formula  space group  method  remark  result
intermetallic Ba₃Pt₂  R3̄m, #166  r2SCAN+rVV10  -  reflectance (450 nm) 34 %; reflectance (550 nm) 25 %; reflectance (633 nm) 23 %; reflectance (650 nm) 23 %
sodium strontium cerium sulfide Na₂Sr₃CeS₆  C2/m, #12  r2SCAN+rVV10  -  mean Bader basin volume (Na) 9.4 Å³; mean Bader basin volume (Sr) 18.6 Å³; mean Bader basin volume (Ce) 18.8 Å³; mean Bader basin volume (S) 34.5 Å³
Ca3Au2Si4  C2/m  r2SCAN  metallic, and in good metals electrons carry most of the heat  bulk over shear modulus 1.83; longitudinal sound speed 4.88 km/s; transverse sound speed 2.74 km/s; mean sound speed 3.05 km/s; Debye temperature 326 K; minimum lattice thermal conductivity 0.74 W/(m K)
PbIr4S8  C2  r2SCAN  -  mean Bader basin volume (Pb) 25.3 Å³; mean Bader basin volume (Ir) 15.6 Å³; mean Bader basin volume (S) 18.5 Å³
HfTaMo2  P4/mmm  r2SCAN  -  width of hyperbolic range 0.00 eV; mean interband ε2 from 800 to 2500 nm 33
Rb₆OBr₄  R3̄c, #167  r2SCAN+rVV10  -  bulk over shear modulus 1.68; longitudinal sound speed 2.75 km/s; transverse sound speed 1.58 km/s; mean sound speed 1.76 km/s; Debye temperature 159 K; minimum lattice thermal conductivity 0.30 W/(m K)
C₂H₁₀AlN  P2₁/c, #14  r2SCAN  -  r2SCAN gap without the coupling 5.54 eV
intermetallic Ti₂NbMo  Cmcm, #63  r2SCAN  -  electrons per atom (filled shells, Ti 3d) 2.8; band centre from the Fermi level (filled shells, Ti 3d) -1.39 eV; electrons per atom (filled shells, Nb 4d) 4.4; band centre from the Fermi level (filled shells, Nb 4d) -1.67 eV; electrons per atom (filled shells, Mo 4d) 5.4; band centre from the Fermi level (filled shells, Mo 4d) -1.96 eV
scandium hafnium arsenide ScHfAs₂  I4₁/amd, #141  r2SCAN  -  quadrupole coupling size (Hf) 90.8 MHz; highest NQR line (Hf) 19.5 MHz; field gradient Vzz (As) -0.58 ×10²¹ V/m²; field gradient's asymmetry (As) 0.61; quadrupole coupling size (As) 4.39 MHz; highest NQR line (As) 2.33 MHz
C₁₄H₁₀  P2₁, #4  HSE06  -  computed least direct gap 3.57 eV; computed band gap with spin-orbit coupling 3.57 eV
Y2AgGe  P21/m  r2SCAN  -  nearest neighbours (Ag–Ge) 2.81 Å; nearest neighbours (Y–Ag) 3.01 Å; nearest neighbours (Y–Ge) 3.02 Å
Sr₂GeSi  P2₁/m, #11  r2SCAN  -  interband ε2 (3 eV) 13; interband ε2 (5 eV) 6.1